DFT results

We ran r2SCAN on FrInS$_{2}$ (C2/c, monoclinic) and found that its average bond length from Fr to its 6 closest atoms is 3.800 angstrom.